Relaxed structures from a DFT study of a Ga vacancy near the interface of pseudomorphic Al0.5Ga0.5N on GaN(0001)

They can include metastable forms and reference structures, such as a clean host or a free molecule. Learned potentials proposed many of the starting structures, and made any amorphous part.

A periodic cell (Al40Ga119N160, charge +2, net moment 1 μB), relaxed in HSE06:
319
Lattice="12.7344 0 0 0 11.0283 0 0 0 25.6158" pbc="T T T"
N 0.013 1.821 0.723
N 3.19 1.773 0.659
N 6.377 1.797 0.701
N 9.551 1.812 0.676
N 1.582 4.59 0.671
N 4.816 4.552 0.721
N 7.973 4.573 0.665
N 11.16 4.576 0.723
N 0.001 7.335 0.68
N 6.326 7.281 0.742
N 9.551 7.331 0.726
N 1.605 10.079 0.729
N 4.78 10.068 0.686
N 7.954 10.067 0.73
N 11.141 10.092 0.678
Ga 3.198 3.64 0.817
N 3.217 7.301 0.781
Ga 1.59 0.889 1.319
Ga 4.806 0.876 1.302
Ga 7.969 0.886 1.343
Ga 11.135 0.899 1.324
Ga 9.55 3.65 1.324
Ga 0.004 3.654 1.327
Ga 1.582 6.433 1.32
Ga 7.961 6.392 1.338
Ga 11.143 6.417 1.335
Ga 6.366 9.135 1.34
Ga 3.202 9.164 1.345
Ga 9.557 9.169 1.344
Ga 12.722 9.175 1.315
Ga 6.419 3.623 1.397
Ga 4.771 6.325 1.434
N 1.608 0.925 3.288
N 4.806 0.877 3.27
N 7.979 0.854 3.297
N 11.164 0.922 3.289
N 6.504 3.59 3.257
N 0.069 3.675 3.295
N 9.604 3.656 3.282
N 7.968 6.409 3.298
N 11.153 6.425 3.298
N 1.578 6.471 3.289
N 6.357 9.095 3.308
N 3.196 9.175 3.311
N 9.565 9.169 3.302
N 12.727 9.203 3.284
N 4.712 6.219 3.583
Ga 0.001 1.837 3.945
Ga 9.548 1.825 3.917
Ga 6.407 1.859 3.9
Ga 7.959 4.555 3.896
Ga 11.129 4.594 3.933
Ga 9.549 7.338 3.934
Ga 12.688 7.396 3.942
Ga 4.818 10.046 3.946
Ga 1.576 10.073 3.935
Ga 7.964 10.067 3.932
Ga 11.13 10.12 3.935
Ga 3.229 1.492 4.037
Ga 6.4 7.266 4.007
Ga 3.138 7.375 3.998
Ga 1.387 4.781 4.052
N 4.322 4.997 4.235
N 4.675 4.814 5.609
N 3.192 1.885 5.871
N 6.357 1.87 5.864
N 9.551 1.86 5.876
N 12.732 1.866 5.889
N 1.566 4.641 5.912
N 7.973 4.634 5.864
N 11.147 4.617 5.885
N 3.148 7.423 5.925
N 6.386 7.396 5.932
N 9.555 7.373 5.89
N 12.729 7.383 5.891
N 4.775 10.143 5.893
N 7.96 10.133 5.888
N 11.141 10.132 5.888
N 1.586 10.155 5.884
Ga 6.375 3.726 6.393
Ga 4.811 0.947 6.547
Ga 7.962 0.948 6.517
Ga 11.129 0.938 6.53
Ga 3.185 3.744 6.465
Ga 9.545 3.693 6.519
Ga 7.976 6.454 6.543
Ga 11.136 6.456 6.539
Ga 4.768 6.559 6.544
Ga 6.383 9.233 6.55
Ga 9.549 9.21 6.534
Ga 12.724 9.225 6.541
Ga 1.565 0.952 6.553
Ga 12.702 3.685 6.561
Ga 1.576 6.5 6.58
Ga 3.173 9.255 6.558
N 3.193 3.717 8.41
N 6.332 3.726 8.379
N 4.769 0.95 8.475
N 11.14 0.944 8.478
N 1.591 0.953 8.485
N 7.952 0.951 8.47
N 9.544 3.701 8.47
N 12.73 3.7 8.493
N 1.585 6.464 8.502
N 4.766 6.466 8.471
N 7.959 6.461 8.485
N 11.14 6.457 8.487
N 0 9.218 8.485
N 3.179 9.227 8.497
N 6.362 9.223 8.491
N 9.547 9.216 8.485
Ga 3.186 1.878 9.11
Ga 6.363 1.886 9.091
Ga 9.547 1.864 9.118
Ga 12.723 1.86 9.137
Ga 1.594 4.62 9.118
Ga 4.772 4.628 9.108
Ga 7.943 4.618 9.091
Ga 11.129 4.621 9.132
Ga 3.177 7.387 9.139
Ga 6.372 7.383 9.124
Ga 9.547 7.378 9.132
Ga 12.723 7.382 9.14
Ga 1.585 10.138 9.141
Ga 4.776 10.141 9.137
Ga 7.957 10.142 9.128
Ga 11.137 10.135 9.128
N 6.361 1.868 11.05
N 7.95 4.611 11.047
N 3.183 1.868 11.056
N 9.55 1.858 11.067
N 12.729 1.855 11.082
N 1.596 4.613 11.063
N 4.769 4.614 11.057
N 11.136 4.613 11.08
N 3.179 7.373 11.083
N 6.364 7.373 11.07
N 9.545 7.37 11.082
N 12.733 7.374 11.082
N 1.587 10.131 11.086
N 4.775 10.136 11.079
N 7.953 10.13 11.078
N 11.142 10.13 11.075
Ga 1.594 0.944 11.714
Ga 4.773 0.946 11.714
Ga 7.954 0.944 11.703
Ga 11.135 0.936 11.726
Ga -0.001 3.696 11.712
Ga 3.181 3.696 11.723
Ga 6.364 3.698 11.705
Ga 9.539 3.693 11.715
Ga 1.587 6.449 11.725
Ga 7.952 6.445 11.715
Ga 4.776 6.453 11.711
Ga 11.139 6.452 11.718
Ga 3.184 9.214 11.72
Ga 6.364 9.209 11.724
Ga 9.548 9.211 11.714
Ga 12.728 9.21 11.731
N 4.744 0.917 13.678
N 11.111 0.913 13.686
N 1.624 0.951 13.662
N 7.984 0.951 13.654
N 0.031 3.706 13.661
N 3.154 3.671 13.682
N 6.394 3.706 13.654
N 9.517 3.671 13.679
N 1.561 6.425 13.685
N 7.926 6.424 13.678
N 4.804 6.46 13.659
N 11.172 6.462 13.665
N 3.213 9.219 13.666
N 6.335 9.183 13.684
N 9.579 9.22 13.662
N 12.704 9.185 13.69
Al 3.183 1.849 14.272
Al 9.546 1.848 14.266
Ga 0.002 1.851 14.285
Ga 6.368 1.852 14.282
Al 1.59 4.604 14.273
Ga 4.777 4.607 14.285
Al 7.955 4.604 14.268
Ga 11.143 4.606 14.282
Ga 3.185 7.363 14.285
Al 6.365 7.361 14.268
Ga 9.55 7.364 14.282
Al 12.732 7.361 14.273
Ga 1.594 10.123 14.287
Al 4.774 10.121 14.268
Ga 7.96 10.123 14.28
Al 11.139 10.119 14.272
N 3.152 1.824 16.168
N 9.518 1.822 16.161
N 0.03 1.858 16.242
N 6.395 1.858 16.24
N 1.561 4.579 16.168
N 4.804 4.614 16.242
N 7.925 4.579 16.163
N 11.172 4.613 16.24
N 6.334 7.335 16.163
N 12.704 7.336 16.168
N 3.213 7.371 16.242
N 9.579 7.371 16.238
N 1.621 10.13 16.243
N 4.743 10.096 16.164
N 7.987 10.129 16.237
N 11.11 10.093 16.166
Al 1.599 0.925 16.807
Ga 4.766 0.916 16.81
Al 7.965 0.923 16.801
Ga 11.133 0.916 16.805
Al 0.006 3.682 16.806
Ga 3.175 3.673 16.812
Al 6.373 3.681 16.805
Ga 9.541 3.672 16.804
Ga 1.583 6.429 16.811
Al 4.782 6.438 16.805
Ga 7.95 6.43 16.805
Al 11.147 6.438 16.802
Al 3.19 9.196 16.803
Ga 6.359 9.187 16.805
Al 9.555 9.195 16.802
Ga 12.725 9.187 16.808
N 1.63 0.933 18.706
N 7.995 0.932 18.697
N 0.038 3.692 18.705
N 6.402 3.691 18.704
N 4.811 6.445 18.704
N 11.177 6.449 18.699
N 3.22 9.203 18.7
N 9.585 9.204 18.699
N 4.744 0.894 18.775
N 11.113 0.895 18.767
N 3.154 3.652 18.779
N 9.521 3.652 18.766
N 1.563 6.408 18.776
N 7.929 6.41 18.766
N 6.337 9.165 18.766
N 12.705 9.166 18.77
Ga 0.008 1.836 19.329
Al 3.181 1.828 19.339
Ga 6.38 1.834 19.328
Al 9.547 1.828 19.328
Al 1.59 4.586 19.34
Ga 4.786 4.593 19.336
Al 7.958 4.588 19.33
Ga 11.15 4.595 19.328
Al 6.366 7.343 19.331
Al 12.729 7.343 19.332
Ga 3.194 7.352 19.331
Ga 9.559 7.351 19.332
Ga 1.603 10.104 19.331
Al 4.773 10.095 19.333
Ga 7.968 10.106 19.331
Al 11.137 10.099 19.33
N 3.153 1.807 21.249
N 9.519 1.804 21.225
N 7.93 4.565 21.227
N 6.336 7.317 21.228
N 12.702 7.319 21.232
N 4.745 10.067 21.233
N 11.109 10.076 21.228
N 0.032 1.841 21.297
N 6.404 1.838 21.295
N 1.566 4.563 21.251
N 4.808 4.597 21.317
N 11.176 4.601 21.295
N 3.219 7.356 21.301
N 9.582 7.355 21.3
N 1.628 10.108 21.301
N 7.99 10.109 21.299
Ga 4.781 0.889 21.845
Al 6.387 3.659 21.849
Al 1.592 0.9 21.85
Al 7.971 0.902 21.857
Ga 11.132 0.899 21.854
Al 0 3.662 21.851
Ga 3.181 3.657 21.863
Ga 9.545 3.656 21.852
Ga 1.587 6.427 21.854
Al 4.787 6.429 21.856
Ga 7.951 6.415 21.863
Al 11.147 6.422 21.859
Al 3.193 9.175 21.866
Ga 6.365 9.162 21.865
Al 9.557 9.178 21.86
Ga 12.723 9.172 21.855
N 6.425 3.667 23.748
N 1.62 0.906 23.755
N 4.757 0.86 23.813
N 8.003 0.911 23.756
N 11.113 0.881 23.821
N 9.525 3.634 23.817
N 0.03 3.675 23.755
N 1.565 6.411 23.831
N 4.817 6.44 23.763
N 7.921 6.396 23.833
N 11.179 6.435 23.762
N 6.34 9.134 23.839
N 3.224 9.178 23.777
N 9.589 9.19 23.762
N 12.7 9.154 23.824
N 3.159 3.634 23.897
Al 3.189 1.757 24.332
Al 1.553 4.599 24.342
Ga 4.85 4.6 24.337
Ga 0.001 1.818 24.371
Ga 6.389 1.811 24.373
Al 9.55 1.815 24.388
Al 7.973 4.573 24.392
Ga 11.142 4.581 24.377
Ga 3.206 7.328 24.405
Al 6.364 7.32 24.423
Ga 9.555 7.337 24.383
Al 12.724 7.339 24.387
Ga 1.597 10.078 24.377
Al 4.785 10.07 24.393
Ga 7.969 10.087 24.386
Al 11.137 10.091 24.388

A periodic cell (Al40Ga119N160, charge +1), relaxed in HSE06:
319
Lattice="12.7344 0 0 0 11.0283 0 0 0 25.6158" pbc="T T T"
N 0.003 1.84 0.723
N 3.183 1.825 0.664
N 6.366 1.83 0.71
N 9.547 1.838 0.678
N 1.583 4.599 0.664
N 4.776 4.594 0.732
N 7.962 4.599 0.665
N 11.144 4.597 0.721
N 3.178 7.353 0.71
N 6.373 7.351 0.665
N 9.554 7.354 0.722
N 12.731 7.351 0.677
N 1.592 10.108 0.721
N 4.773 10.102 0.678
N 7.962 10.109 0.721
N 11.14 10.11 0.678
Ga 1.594 0.918 1.335
Ga 4.77 0.91 1.318
Ga 7.965 0.92 1.335
Ga 11.137 0.917 1.326
Ga 0.002 3.679 1.335
Ga 3.171 3.667 1.268
Ga 6.376 3.675 1.284
Ga 9.547 3.674 1.321
Ga 1.583 6.431 1.318
Ga 4.78 6.439 1.286
Ga 7.958 6.432 1.318
Ga 11.147 6.436 1.337
Ga 3.185 9.191 1.335
Ga 6.365 9.186 1.321
Ga 9.557 9.194 1.338
Ga 12.727 9.188 1.324
N 2.968 3.549 3.208
N 6.576 3.557 3.219
N 4.779 6.675 3.221
N 1.586 0.912 3.298
N 4.772 0.905 3.291
N 7.966 0.915 3.297
N 11.14 0.92 3.292
N 9.556 3.675 3.289
N 12.728 3.676 3.297
N 1.58 6.436 3.291
N 7.966 6.437 3.291
N 11.144 6.434 3.299
N 3.178 9.196 3.299
N 6.373 9.196 3.291
N 9.557 9.192 3.298
N 12.727 9.189 3.29
Ga 9.554 1.839 3.932
Ga 12.729 1.838 3.929
Ga 11.141 4.6 3.931
Ga 9.562 7.36 3.931
Ga 12.722 7.36 3.934
Ga 1.577 10.105 3.931
Ga 4.776 10.094 3.935
Ga 7.971 10.107 3.931
Ga 11.143 10.114 3.932
Ga 3.188 1.78 3.956
Ga 6.359 1.781 3.953
Ga 1.549 4.628 3.957
Ga 8.003 4.629 3.956
Ga 3.13 7.37 3.955
Ga 6.421 7.374 3.957
N 3.182 1.827 5.897
N 6.366 1.827 5.895
N 9.55 1.84 5.89
N 12.733 1.839 5.889
N 1.583 4.6 5.897
N 7.966 4.601 5.897
N 11.141 4.598 5.888
N 0 7.352 5.892
N 3.174 7.356 5.896
N 6.375 7.357 5.898
N 9.55 7.352 5.89
N 1.587 10.107 5.889
N 4.775 10.108 5.893
N 7.962 10.108 5.888
N 11.142 10.11 5.89
N 4.773 4.596 6.152
Ga 1.578 0.911 6.535
Ga 4.774 0.913 6.546
Ga 7.969 0.911 6.534
Ga 11.142 0.918 6.529
Ga 3.131 3.646 6.545
Ga 6.417 3.646 6.544
Ga 9.562 3.673 6.535
Ga 12.721 3.672 6.535
Ga 1.584 6.437 6.546
Ga 7.966 6.438 6.546
Ga 11.141 6.434 6.533
Ga 4.774 6.494 6.547
Ga 3.177 9.201 6.536
Ga 6.372 9.202 6.537
Ga 9.554 9.19 6.532
Ga 12.729 9.19 6.532
N 1.589 0.918 8.488
N 4.774 0.918 8.491
N 7.959 0.918 8.487
N 11.141 0.919 8.483
N 3.175 3.671 8.494
N 6.373 3.671 8.496
N 9.551 3.676 8.485
N 12.731 3.676 8.488
N 1.59 6.433 8.492
N 4.774 6.442 8.498
N 7.959 6.434 8.492
N 11.141 6.433 8.488
N 3.181 9.191 8.489
N 6.367 9.192 8.487
N 9.55 9.19 8.487
N 12.733 9.19 8.485
Ga 3.181 1.831 9.133
Ga 6.367 1.83 9.135
Ga 9.552 1.838 9.126
Ga 12.73 1.837 9.128
Ga 1.584 4.597 9.133
Ga 4.773 4.594 9.126
Ga 7.966 4.597 9.133
Ga 11.14 4.596 9.13
Ga 3.175 7.356 9.136
Ga 6.373 7.358 9.134
Ga 9.552 7.354 9.13
Ga 12.731 7.355 9.128
Ga 1.586 10.108 9.13
Ga 4.775 10.107 9.13
Ga 7.96 10.108 9.13
Ga 11.142 10.111 9.124
N 3.184 1.838 11.081
N 6.364 1.835 11.086
N 9.552 1.839 11.077
N 12.73 1.836 11.082
N 1.592 4.596 11.081
N 4.771 4.593 11.079
N 7.96 4.596 11.081
N 11.139 4.593 11.083
N 0 7.353 11.078
N 3.179 7.351 11.087
N 6.369 7.354 11.081
N 9.547 7.351 11.084
N 1.588 10.107 11.083
N 4.776 10.109 11.079
N 7.955 10.107 11.083
N 11.143 10.11 11.076
Ga 1.591 0.919 11.716
Ga 4.772 0.916 11.728
Ga 7.961 0.919 11.716
Ga 11.139 0.917 11.725
Ga -0.001 3.676 11.716
Ga 3.18 3.674 11.726
Ga 6.367 3.677 11.715
Ga 9.548 3.674 11.727
Ga 1.587 6.432 11.728
Ga 4.776 6.434 11.715
Ga 7.957 6.432 11.728
Ga 11.143 6.434 11.716
Ga 3.183 9.192 11.717
Ga 6.364 9.19 11.728
Ga 9.552 9.191 11.714
Ga 12.73 9.189 11.725
N 1.621 0.936 13.665
N 4.744 0.901 13.689
N 7.989 0.936 13.665
N 11.111 0.901 13.687
N 0.029 3.693 13.665
N 3.153 3.658 13.688
N 6.396 3.694 13.664
N 9.519 3.658 13.689
N 1.56 6.415 13.689
N 4.805 6.45 13.665
N 7.928 6.415 13.689
N 11.172 6.45 13.665
N 3.213 9.208 13.666
N 6.336 9.172 13.689
N 9.58 9.208 13.664
N 12.703 9.172 13.688
Ga 0.001 1.839 14.286
Al 3.181 1.837 14.272
Ga 6.369 1.839 14.286
Al 9.549 1.837 14.272
Al 1.589 4.594 14.272
Ga 4.777 4.596 14.286
Al 7.957 4.594 14.272
Ga 11.144 4.596 14.286
Ga 3.185 7.353 14.286
Al 6.365 7.351 14.272
Ga 9.552 7.354 14.286
Al 12.732 7.351 14.272
Ga 1.593 10.11 14.286
Al 4.773 10.108 14.273
Ga 7.961 10.11 14.286
Al 11.14 10.108 14.271
N 3.15 1.819 16.166
N 9.518 1.819 16.166
N 0.028 1.854 16.241
N 6.395 1.855 16.241
N 1.559 4.576 16.166
N 4.803 4.611 16.241
N 7.926 4.576 16.166
N 11.17 4.611 16.241
N 6.334 7.333 16.166
N 12.701 7.333 16.166
N 3.212 7.368 16.241
N 9.578 7.368 16.241
N 1.619 10.126 16.241
N 4.742 10.09 16.167
N 7.987 10.126 16.241
N 11.109 10.09 16.165
Al 1.596 0.922 16.804
Ga 4.765 0.913 16.808
Al 7.963 0.922 16.804
Ga 11.132 0.913 16.808
Al 0.004 3.679 16.804
Ga 3.173 3.67 16.809
Al 6.372 3.679 16.805
Ga 9.541 3.67 16.808
Ga 1.582 6.427 16.808
Al 4.78 6.436 16.805
Ga 7.949 6.427 16.808
Al 11.147 6.436 16.804
Al 3.188 9.193 16.804
Ga 6.357 9.184 16.808
Al 9.555 9.193 16.804
Ga 12.724 9.185 16.808
N 1.625 0.938 18.698
N 7.992 0.938 18.698
N 0.033 3.695 18.698
N 6.4 3.695 18.699
N 4.809 6.452 18.699
N 11.176 6.452 18.697
N 3.216 9.209 18.698
N 9.584 9.21 18.698
N 4.743 0.9 18.768
N 11.11 0.9 18.766
N 3.151 3.657 18.768
N 9.518 3.657 18.767
N 1.559 6.414 18.768
N 7.927 6.414 18.768
N 6.335 9.171 18.767
N 12.702 9.172 18.766
Ga 0.007 1.842 19.332
Al 3.177 1.834 19.332
Ga 6.375 1.842 19.332
Al 9.545 1.834 19.332
Al 1.585 4.591 19.332
Ga 4.783 4.599 19.333
Al 7.953 4.591 19.332
Ga 11.15 4.6 19.332
Al 6.361 7.349 19.332
Al 12.727 7.349 19.331
Ga 3.191 7.357 19.332
Ga 9.559 7.357 19.332
Ga 1.599 10.113 19.332
Al 4.769 10.105 19.331
Ga 7.967 10.113 19.332
Al 11.136 10.106 19.332
N 3.147 1.817 21.227
N 9.516 1.817 21.225
N 1.556 4.574 21.227
N 7.924 4.574 21.227
N 6.332 7.332 21.227
N 12.698 7.332 21.225
N 4.74 10.088 21.224
N 11.107 10.089 21.226
N 0.029 1.855 21.294
N 6.398 1.855 21.297
N 4.805 4.612 21.299
N 11.172 4.613 21.294
N 3.213 7.369 21.296
N 9.582 7.37 21.294
N 1.621 10.126 21.294
N 7.99 10.126 21.295
Al 1.594 0.92 21.858
Ga 4.765 0.911 21.853
Al 7.966 0.921 21.858
Ga 11.132 0.912 21.858
Al 0.003 3.677 21.858
Ga 3.172 3.669 21.855
Al 6.373 3.678 21.858
Ga 9.542 3.669 21.855
Ga 1.579 6.428 21.853
Al 4.78 6.437 21.858
Ga 7.951 6.428 21.853
Al 11.147 6.436 21.859
Al 3.187 9.194 21.857
Ga 6.357 9.186 21.855
Al 9.556 9.193 21.86
Ga 12.723 9.184 21.858
N 1.623 0.937 23.755
N 4.741 0.895 23.815
N 7.996 0.938 23.756
N 11.108 0.899 23.821
N 0.032 3.695 23.755
N 3.149 3.655 23.823
N 6.402 3.695 23.761
N 9.518 3.655 23.818
N 1.554 6.415 23.815
N 7.928 6.415 23.814
N 4.81 6.453 23.761
N 11.177 6.453 23.758
N 3.217 9.212 23.756
N 6.334 9.172 23.818
N 9.586 9.21 23.758
N 12.699 9.17 23.82
Ga 0.004 1.84 24.38
Al 3.179 1.827 24.378
Ga 6.373 1.831 24.368
Al 9.548 1.836 24.389
Al 1.581 4.596 24.378
Ga 4.78 4.597 24.363
Al 7.962 4.596 24.378
Ga 11.147 4.598 24.378
Ga 3.181 7.358 24.368
Al 6.37 7.353 24.378
Ga 9.558 7.356 24.379
Al 12.728 7.351 24.388
Ga 1.594 10.111 24.378
Al 4.772 10.104 24.387
Ga 7.966 10.111 24.379
Al 11.139 10.108 24.39

A periodic cell (Al40Ga119N160, charge +1, net moment 4 μB), relaxed in HSE06:
319
Lattice="12.7344 0 0 0 11.0283 0 0 0 25.6158" pbc="T T T"
N 0.002 1.841 0.723
N 3.182 1.825 0.664
N 6.366 1.83 0.71
N 9.546 1.839 0.679
N 1.581 4.6 0.663
N 4.775 4.595 0.736
N 7.962 4.6 0.665
N 11.143 4.598 0.721
N 3.176 7.355 0.709
N 6.373 7.353 0.665
N 9.553 7.355 0.722
N 12.73 7.352 0.678
N 1.591 10.109 0.721
N 4.772 10.103 0.679
N 7.961 10.11 0.722
N 11.139 10.111 0.678
Ga 1.593 0.919 1.335
Ga 4.769 0.911 1.318
Ga 7.964 0.92 1.335
Ga 11.136 0.918 1.326
Ga 0.001 3.68 1.335
Ga 3.168 3.667 1.267
Ga 6.377 3.675 1.285
Ga 9.546 3.675 1.321
Ga 1.582 6.432 1.318
Ga 4.779 6.442 1.285
Ga 7.957 6.432 1.319
Ga 11.146 6.437 1.337
Ga 3.184 9.193 1.335
Ga 6.365 9.187 1.321
Ga 9.557 9.194 1.338
Ga 12.726 9.189 1.324
N 2.96 3.546 3.205
N 6.585 3.552 3.218
N 4.777 6.685 3.218
N 1.585 0.913 3.298
N 4.772 0.907 3.292
N 7.967 0.914 3.298
N 11.139 0.92 3.292
N 9.557 3.675 3.29
N 12.726 3.677 3.298
N 1.58 6.437 3.291
N 7.965 6.437 3.292
N 11.143 6.434 3.299
N 3.177 9.199 3.299
N 6.372 9.198 3.291
N 9.556 9.192 3.299
N 12.727 9.189 3.291
Ga 9.555 1.84 3.933
Ga 12.729 1.838 3.929
Ga 11.141 4.6 3.932
Ga 9.562 7.36 3.932
Ga 12.722 7.361 3.935
Ga 1.576 10.106 3.931
Ga 4.775 10.095 3.935
Ga 7.971 10.107 3.931
Ga 11.143 10.115 3.933
Ga 3.188 1.78 3.956
Ga 6.361 1.78 3.954
Ga 1.546 4.628 3.956
Ga 8.005 4.629 3.958
Ga 3.129 7.373 3.954
Ga 6.421 7.375 3.958
N 3.183 1.828 5.897
N 6.366 1.828 5.896
N 9.55 1.84 5.891
N 12.733 1.84 5.889
N 1.584 4.6 5.897
N 7.966 4.601 5.898
N 11.142 4.598 5.889
N 0 7.352 5.892
N 3.174 7.356 5.897
N 6.375 7.357 5.899
N 9.55 7.352 5.891
N 1.587 10.108 5.889
N 4.775 10.108 5.893
N 7.962 10.108 5.889
N 11.142 10.11 5.891
N 4.775 4.595 6.161
Ga 1.578 0.911 6.535
Ga 4.775 0.913 6.547
Ga 7.97 0.911 6.536
Ga 11.142 0.918 6.53
Ga 3.131 3.646 6.547
Ga 6.419 3.645 6.548
Ga 9.562 3.673 6.536
Ga 12.722 3.673 6.535
Ga 1.584 6.437 6.547
Ga 7.966 6.438 6.547
Ga 11.141 6.435 6.534
Ga 4.774 6.494 6.548
Ga 3.177 9.202 6.537
Ga 6.372 9.202 6.537
Ga 9.554 9.19 6.532
Ga 12.729 9.19 6.533
N 1.589 0.918 8.488
N 4.774 0.918 8.492
N 7.959 0.918 8.488
N 11.142 0.919 8.483
N 3.175 3.671 8.496
N 6.374 3.671 8.499
N 9.551 3.676 8.486
N 12.732 3.676 8.488
N 1.59 6.434 8.492
N 4.774 6.443 8.499
N 7.959 6.434 8.493
N 11.141 6.433 8.488
N 3.181 9.192 8.489
N 6.367 9.192 8.487
N 9.55 9.19 8.488
N 12.733 9.19 8.485
Ga 3.181 1.831 9.134
Ga 6.367 1.83 9.137
Ga 9.553 1.838 9.127
Ga 12.73 1.837 9.129
Ga 1.585 4.598 9.134
Ga 4.773 4.594 9.126
Ga 7.966 4.598 9.134
Ga 11.14 4.596 9.131
Ga 3.175 7.356 9.137
Ga 6.373 7.358 9.135
Ga 9.552 7.354 9.131
Ga 12.731 7.355 9.129
Ga 1.586 10.108 9.131
Ga 4.775 10.107 9.131
Ga 7.96 10.108 9.131
Ga 11.142 10.111 9.125
N 3.184 1.838 11.082
N 6.364 1.835 11.087
N 9.552 1.839 11.078
N 12.73 1.837 11.083
N 1.592 4.596 11.082
N 4.772 4.594 11.08
N 7.961 4.596 11.082
N 11.139 4.594 11.084
N 0 7.354 11.079
N 3.179 7.351 11.088
N 6.369 7.354 11.082
N 9.547 7.351 11.085
N 1.588 10.108 11.084
N 4.776 10.11 11.08
N 7.955 10.108 11.084
N 11.143 10.111 11.077
Ga 1.591 0.919 11.717
Ga 4.772 0.916 11.729
Ga 7.961 0.919 11.717
Ga 11.139 0.917 11.726
Ga -0.001 3.676 11.717
Ga 3.18 3.675 11.727
Ga 6.367 3.677 11.716
Ga 9.548 3.674 11.728
Ga 1.587 6.432 11.729
Ga 4.776 6.434 11.716
Ga 7.957 6.432 11.729
Ga 11.143 6.434 11.716
Ga 3.183 9.192 11.718
Ga 6.364 9.19 11.729
Ga 9.552 9.192 11.715
Ga 12.73 9.189 11.726
N 1.621 0.937 13.666
N 4.744 0.901 13.69
N 7.989 0.937 13.666
N 11.111 0.902 13.688
N 0.029 3.694 13.666
N 3.152 3.659 13.689
N 6.396 3.694 13.665
N 9.519 3.658 13.69
N 1.56 6.416 13.69
N 7.928 6.416 13.69
N 4.805 6.45 13.665
N 11.172 6.451 13.666
N 3.213 9.208 13.667
N 6.336 9.173 13.69
N 9.58 9.208 13.665
N 12.703 9.173 13.689
Ga 0.001 1.839 14.287
Al 3.181 1.837 14.273
Ga 6.369 1.84 14.287
Al 9.549 1.837 14.273
Al 1.589 4.594 14.273
Ga 4.777 4.596 14.287
Al 7.957 4.594 14.273
Ga 11.144 4.596 14.287
Ga 3.185 7.353 14.287
Al 6.365 7.351 14.273
Ga 9.552 7.354 14.287
Al 12.732 7.352 14.273
Ga 1.593 10.111 14.287
Al 4.773 10.108 14.274
Ga 7.961 10.111 14.287
Al 11.14 10.109 14.272
N 3.15 1.82 16.167
N 9.517 1.819 16.167
N 0.028 1.855 16.242
N 6.395 1.855 16.242
N 1.559 4.576 16.167
N 4.803 4.612 16.242
N 7.925 4.576 16.167
N 11.17 4.612 16.242
N 6.333 7.333 16.167
N 12.701 7.333 16.167
N 3.211 7.369 16.242
N 9.578 7.369 16.242
N 1.619 10.126 16.242
N 4.742 10.091 16.168
N 7.987 10.126 16.242
N 11.109 10.091 16.166
Al 1.596 0.922 16.805
Ga 4.765 0.914 16.809
Al 7.963 0.922 16.805
Ga 11.132 0.913 16.809
Al 0.004 3.679 16.805
Ga 3.173 3.671 16.81
Al 6.371 3.679 16.805
Ga 9.54 3.671 16.809
Ga 1.581 6.428 16.809
Al 4.779 6.436 16.805
Ga 7.949 6.428 16.809
Al 11.147 6.436 16.805
Al 3.187 9.193 16.805
Ga 6.357 9.185 16.809
Al 9.555 9.193 16.805
Ga 12.724 9.185 16.809
N 1.625 0.939 18.699
N 7.992 0.939 18.699
N 0.033 3.696 18.699
N 6.4 3.696 18.7
N 4.808 6.452 18.7
N 11.175 6.453 18.698
N 3.216 9.21 18.699
N 9.584 9.21 18.698
N 4.743 0.901 18.768
N 11.11 0.901 18.767
N 3.151 3.658 18.769
N 9.518 3.658 18.768
N 1.559 6.415 18.768
N 7.926 6.415 18.768
N 6.335 9.172 18.768
N 12.701 9.172 18.767
Ga 0.006 1.843 19.333
Al 3.176 1.835 19.333
Ga 6.375 1.843 19.333
Al 9.545 1.835 19.332
Al 1.585 4.592 19.333
Ga 4.782 4.6 19.334
Al 7.953 4.592 19.333
Ga 11.15 4.6 19.332
Al 6.361 7.349 19.333
Al 12.727 7.35 19.332
Ga 3.191 7.357 19.333
Ga 9.559 7.357 19.332
Ga 1.598 10.114 19.332
Al 4.769 10.105 19.331
Ga 7.967 10.114 19.333
Al 11.136 10.106 19.333
N 3.147 1.818 21.228
N 9.516 1.818 21.226
N 1.556 4.574 21.228
N 7.923 4.574 21.228
N 6.331 7.332 21.228
N 12.697 7.333 21.226
N 4.739 10.088 21.225
N 11.107 10.089 21.227
N 0.028 1.855 21.295
N 6.397 1.855 21.297
N 4.805 4.612 21.299
N 11.172 4.613 21.295
N 3.213 7.37 21.297
N 9.581 7.371 21.295
N 1.62 10.126 21.295
N 7.989 10.127 21.295
Al 1.593 0.921 21.858
Ga 4.765 0.911 21.854
Al 7.965 0.921 21.858
Ga 11.132 0.913 21.859
Al 0.002 3.678 21.858
Ga 3.172 3.67 21.856
Al 6.372 3.678 21.859
Ga 9.542 3.669 21.856
Ga 1.578 6.429 21.853
Al 4.779 6.437 21.859
Ga 7.95 6.429 21.854
Al 11.146 6.437 21.86
Al 3.187 9.195 21.858
Ga 6.357 9.186 21.856
Al 9.556 9.194 21.86
Ga 12.723 9.185 21.858
N 1.622 0.938 23.756
N 4.74 0.895 23.815
N 7.996 0.938 23.756
N 11.108 0.9 23.822
N 0.031 3.695 23.756
N 3.148 3.656 23.825
N 6.401 3.696 23.762
N 9.518 3.656 23.818
N 1.553 6.416 23.815
N 7.927 6.415 23.815
N 4.809 6.454 23.762
N 11.176 6.454 23.758
N 3.217 9.213 23.756
N 6.333 9.173 23.818
N 9.586 9.211 23.759
N 12.698 9.171 23.821
Ga 0.003 1.841 24.38
Al 3.178 1.827 24.378
Ga 6.372 1.832 24.368
Al 9.547 1.836 24.39
Al 1.58 4.597 24.378
Ga 4.779 4.598 24.364
Al 7.962 4.597 24.379
Ga 11.146 4.599 24.379
Ga 3.18 7.359 24.368
Al 6.37 7.354 24.378
Ga 9.557 7.357 24.38
Al 12.727 7.352 24.389
Ga 1.593 10.112 24.379
Al 4.771 10.105 24.388
Ga 7.965 10.112 24.379
Al 11.138 10.108 24.391
